First-principles data

[MACE-MPA-0 (machine-learned potential)] Fe3Co3Ni in Fmm2: V/N = 11 Å3/atom